DFT results

Tb/BP(001) metal-semiconductor junction
functional: r²SCAN with HSE06 band edges
remark: this method failed a lab check: a barrier's change between two contacts on one III–V crystal; this method failed a lab check: a barrier's change between two nitrides or other such compounds on Si or Ge; 4f levels left out
n-type Schottky barrier: 1.04 eV
p-type Schottky barrier: 0.91 eV

tetragonal BaSrTi2O6(110) [perovskite (100)]/cubic Cu3TaS4(100)
functional: r²SCAN+rVV10
minimum distance across the interface d_min: 1.82 Å